Calculated properties

At the r²SCAN+D4 level, GeF2 [Pnma] shows a net spin moment of 0.00 μ_B/atom.
At the DFT-r2SCAN level, intermetallic LiTi2Ir4 [P4/mmm, #123] shows a net spin moment of 0.00 μ_B/atom.
According to r²SCAN+rVV10, C6PSr2 [P-3m1, #164] has a net spin moment of 0.00 μ_B/atom.
At the r²SCAN+rVV10 level, the potassium copper sulfide KCu2S2 [Pnma, #62] shows a net spin moment of 0.00 μ_B/atom.
At the r²SCAN+rVV10 level, Au3P5Si3 [Cm, #8] shows a net spin moment of 0.00 μ_B/atom.
According to DFT-HSE06, As2MoTe2 [P3m1, #156] has a net spin moment of 0.00 μ_B/atom.
According to HSE06+D3, Ge(NH3)F2 [Cm] has a net spin moment of 0.00 μ_B/atom.
At the DFT-r2SCAN level, ScZrN [I41md] shows a net spin moment of 0.00 μ_B/atom.
According to DFT-r2SCAN, anti-NiAs-type BRh has a net spin moment of 0.00 μ_B/atom.
According to r²SCAN+rVV10, CsAgSi2Cl6 [Fm-3m] has a net spin moment of 0.00 μ_B/atom.
At the DFT-r2SCAN level, the indium gallium oxide InGaO3 [R3c, #161] shows a net spin moment of 0.00 μ_B/atom.
According to DFT-r2SCAN, BBiO3 [R-3c, #167] has a net spin moment of 0.00 μ_B/atom.
According to DFT-r2SCAN, IrO3 [R-3c] has a net spin moment of 0.00 μ_B/atom.
At the DFT-HSE06 level, intermetallic LiSrBi [F-43m, #216] shows a net spin moment of 0.00 μ_B/atom.
At the DFT-r2SCAN level, F2OTi [P-6m2, #187] shows a net spin moment of 0.00 μ_B/atom.
At the DFT-r2SCAN level, intermetallic ThBi [Cmcm, #63] shows a net spin moment of 0.42 μ_B/atom.
At the DFT-r2SCAN level, the lanthanum iridium silicide LaIrSi [I41md, #109] shows a net spin moment of 0.00 μ_B/atom.
At the DFT-PBEsol level, intermetallic ZrCuGa2 [P4/mmm, #123] shows a net spin moment of 0.00 μ_B/atom.
According to DFT-r2SCAN, Ge2I6NaRb [P21, #4] has a net spin moment of 0.00 μ_B/atom.
According to DFT-r2SCAN, intermetallic CaMgAg4 [Cmmm, #65] has a net spin moment of 0.00 μ_B/atom.
According to DFT-r2SCAN, AuNaO8S2 [P21/c, #14] has a net spin moment of 0.00 μ_B/atom.
At the r²SCAN+rVV10 level, the lithium thallium chloride Li3TlCl6 [C2, #5] shows a net spin moment of 0.00 μ_B/atom.
According to DFT-HSE06, ZnGeTeO6 [P312] has a net spin moment of 0.00 μ_B/atom.
At the DFT-r2SCAN level, the lithium platinum nitride Li5PtN2 [P2/m, #10] shows a net spin moment of 0.00 μ_B/atom.